Simulation summary

hexagonal gallium nitride, Sc-on-Ga substitution next to a native N interstitial, charge +2, spin 1/2, about Cs symmetry, nucleus: Ga with 3 N at 1.87 Å, 2.56 Å from the atom with the most spin
functional: PBEsol on HSE06 geometries
remark: the isotropic part lacks core polarization
isotropic ⁶⁹Ga hyperfine coupling a: 3.99 MHz
axial ⁶⁹Ga hyperfine coupling b (A∥ = a + 2b): 0.31 MHz

beta-gallium oxide (C2/m), Tc-on-Ga substitution, charge +1, spin 3/2, on the Ga site with 6 O at a mean 2.00 Å, about Cs symmetry, nucleus: Ga with 4 O at 1.82 to 1.86 Å, 3.38 Å from the atom with the most spin, mean of 2 alike, the higher in isotropic coupling's size of 2 such
functional: DD-PBE0 on HSE06 geometries
remark: the isotropic part lacks core polarization
isotropic ⁶⁹Ga hyperfine coupling a: 16.4 MHz
axial ⁶⁹Ga hyperfine coupling b (A∥ = a + 2b): 1.25 MHz